Formula & Functional & Remark & Computed optical band gap E_g from the Tauc plot [eV] & Refractive index at 633 nm \\
\hline
amorphous Zr53Hf26La21 oxide & r2SCAN with HSE06's shift & a learned potential made the glass & 5.239 & 2.126 \\